DFT results

intermetallic CuInSn$_2$ [P-6m2, No. 187]; r2SCAN; ΔH$_f$ 0.08 eV/atom